Calculated properties

Compound; Symmetry; Method; Result; measured
cubic NaI (sodium iodide); F-43m; DFT-HSE06; "calculated minimum direct band gap 4.77 eV; ρ 2.74 g cm⁻³"; "NaI (Fm-3m): density 3.67 g/cm³ (undoped); NaI (rock salt, Fm-3m): band gap 5.9 eV (mostly low-temperature values)"
monoclinic BiBrCl2; P21/c; DFT-HSE06; calculated minimum direct band gap 3.78 eV; -
orthorhombic Ba2YGaPo5; Cmc21; DFT-HSE06; calculated minimum direct band gap 0.57 eV; -
monoclinic Rb3Mn2F9 (rubidium manganese fluoride); C2; r²SCAN+U+rVV10; calculated minimum direct band gap 1.16 eV; -
chalcopyrite AgInS2; -; HSEsol; "calculated minimum direct band gap 1.40 eV; ρ 4.99 g cm⁻³; energy above the lowest-energy combination of other phases -49 meV per atom"; band gap 1.9 eV (chalcopyrite), density 5 g/cm³ (chalcopyrite, low-temperature form)
LuY2SbO6; R3; DFT-HSE06; "calculated minimum direct band gap 4.28 eV; ρ 6.47 g cm⁻³; energy above the lowest-energy combination of other phases 183 meV per atom"; -
orthorhombic CsFe2F7 (cesium iron fluoride); Pmc21; r²SCAN+U; calculated minimum direct band gap 3.93 eV; -
orthorhombic Cs3Au3Sb2 (cesium gold antimonide); Cmce; DFT-HSE06; calculated minimum direct band gap 1.74 eV; -
trigonal NeTl2Ca3O4; P-3m1; DFT-r2SCAN; calculated minimum direct band gap 2.64 eV; -
trigonal CaThI4 (calcium thorium iodide); P3m1; DFT-HSE06; calculated minimum direct band gap 1.22 eV; -
orthorhombic BrF3; Cmc21; r²SCAN+rVV10; calculated minimum direct band gap 2.98 eV; -
BaWO4; P4/nbm; DFT-PBEsol; calculated minimum direct band gap 3.94 eV; -